DFT results

W2Mo2Si7Ge in I4mm was studied in HSEsol, where its DOS within ~0.4 eV of EF equals 0.065 states/eV per atom.
YScO3 in R3c was studied in PET-MAD-S 1.6 (machine-learned potential), where its direction-averaged lattice contribution to the thermal conductivity at 300 K equals 11.70 W/mK, its basal-plane (⊥ c) lattice thermal conductivity at T = 300 K equals 12.13 W/mK, its lattice contribution to the c-axis thermal conductivity at 300 K equals 10.83 W/mK and its average κL at 300 K (isotopically pure) equals 11.70 W/mK. As measured, YScO3 (cubic sesquioxide, Ia-3) has a thermal conductivity of 4.1 W/(m K) (single crystal, undoped).
Within HSE06+D3, Y2Cl2IBr3 in P1 is found to have a theoretical band gap of 4.7 eV.
YIr in P63/mmc was studied in DFT-PBEsol, where its stiffness matrix element C13 equals 112.6 GPa, its stiffness matrix element C33 equals 213.9 GPa, its stiffness matrix element C44 equals 45.35 GPa, its intraband plasma energy for polarisation parallel to the c axis equals 6.959 eV, its directionally averaged resistivity–mean free path product equals 10.04 10⁻¹⁶ Ω m² and its in-plane ρλ product equals 15.63 10⁻¹⁶ Ω m².
Mg2Pd3Zn in P4/mmm was studied in DFT-HSE06, where its theoretical band gap equals 0.0 eV.
TiP2O6F2 in P-3m1 (-0.75% biaxial strain parallel to (0001)) was studied in rVV10, where its strain energy Es equals 1.092 meV/atom and its mean biaxial stress (tension positive) equals -1.802 GPa.
2H-WS2 in P63/mmc (shear strain of +3.38% between the [11-20] and [0001] directions) was studied in GFN1-xTB (tight binding) (remark: doubtful: it relaxed to a cell whose proportions differ from the given one's by over 8%), where its frequency of the lowest Γ-point optical mode (negative values denote imaginary frequencies) equals 21.17 cm^-1.
Within PET-MAD-S 1.6 (machine-learned potential), Au2InGaO4 in P-6m2 is found to have a G_VRH of 39.68 GPa, a polycrystalline Young's modulus (Hill) of 109.3 GPa, a stiffness matrix element C11 of 190.6 GPa, a stiffness matrix element C12 of 97.26 GPa, a stiffness matrix element C13 of 113.1 GPa and a stiffness matrix element C33 of 382.6 GPa.
VNi2Si2 in I4/mmm was studied in DFT-PBEsol (remark: without LO-TO splitting), where its top zone-centre optical mode equals 589 cm^-1.
stannite-type Cu2CdGeTe4 (+0.8% axial strain in the [001] direction) was studied in evGW@r²SCAN, where its theoretical band gap equals 0.3 eV.
Within DFT-HSE06, AlPd2 in I4/mmm (cell parameters taken from AlAu2) is found to have a theoretical band gap of 0.0 eV.
Within SevenNet-l3i5 (machine-learned potential), VPd2Pt in P4/mmm (-1.6% biaxial strain parallel to (100)) is found to have a frequency of the lowest Γ-point optical mode (negative values denote imaginary frequencies) of 60.25 cm^-1.
Hf3TaCN3 in Pm-3m was studied in HSE12s, where its theoretical band gap equals 0.0 eV.
W4TaN5 in P-6m2 was studied in DFT (LDA), where its theoretical band gap equals 0.0 eV.
Within DFT-r2SCAN, PbZnSn2Se4 in Pmmm is found to have a ΔHf of -0.5 eV/atom.
Within r²SCAN+D3(BJ), Cs6OS2 in P-3m1 (remark: without LO-TO splitting) is found to have a top zone-centre optical mode of 248 cm^-1.
TaGa2Al in I-4m2 was studied in DFT-PBEsol, where its ΔHf equals -0.3 eV/atom.
Within MACE-MPA-0 (machine-learned potential), HfVW in P4/nmm is found to have a ΔHf of 0.0 eV/atom.
InBrI2 in Cm was studied in r²SCAN+D3(BJ), where its ΔHf equals -0.9 eV/atom.
La2Ag2O5 in C2/m was studied in DFT-r2SCAN, where its shortest bond length from Ag to its first coordination sphere equals 2.072 Å and its longest center-to-vertex distance in the Ag coordination polyhedron equals 2.133 Å.
Within MS2, Na2LaBiTe2S2 in P2/m is found to have an atomic volume of 29 Å³/atom.
Cu3VS2Te2 in Cmm2 was studied in PET-MAD-S 1.6 (machine-learned potential), where its bulk modulus B equals 42 GPa.
Within DFT-r2SCAN, W5Ti3 in Pm is found to have an atomic volume of 16 Å³/atom.
Within r²SCAN+D3(BJ), BiAsSe in C2/m (under 2 GPa) is found to have a frequency of the lowest Γ-point optical mode (negative values denote imaginary frequencies) of -44.23 cm^-1.